Calculations on Ge incorporated on the O sublattice in rhombohedral Fe₂O₃ (space group #167) (1 out of 24) with GAM yield a DOS within ~0.4 eV of EF of 0.730 states/eV per atom, a degree of spin polarisation around EF of -31.71 %, a net spin magnetization integrated over the cell of 60.14 Bohr magnetons and a highest spin moment of any atom of 3.699 Bohr magnetons.
Calculations on the (010) facet of monoclinic In₂Pt₂Sr (space group #12) (8.8 Å thick film) with GGA-PBEsol yield a work function φ of 3.8 eV.
Calculations on perovskite O₃TiY with PBE0-1/3 (remark: doubtful) yield a calculated largest gap near EF of 4.114 eV. Experiment gives O3TiY (Pnma) a band gap of 1.0 eV (perovskite, Mott insulator).
With r²SCAN, we obtain for trigonal F₆LiRu (space group #149) a unit cell dimension a of 4.831 Å and a unit-cell parameter c of 4.571 Å.
Calculations on orthorhombic ordered Sr₂PtCd₃Al₂.₅Ga₁.₅ (space group #42) with vdW-DF yield a calculated Eg of 0.0 eV.
With BLYP, we obtain for a (10-11) film of Ba4Au3 (about 9 Å thick) a DOS within ~0.2 eV of EF of 0.878 states/eV per atom.
With GGA-PBEsol, we obtain for Bi incorporated on the Ti sublattice in A15 IrTi₃ (space group #223) (1 out of 24) a DOS within ~0.4 eV of EF of 1.238 states/eV per atom.
Calculations on a free-standing 2D crystal of ordered HfS₁.₇₅Se₀.₂₅ with HSE12 yield a calculated largest gap near EF of 2.052 eV and a calculated energy of the lowest unoccupied state relative to the highest occupied state of 2.052 eV.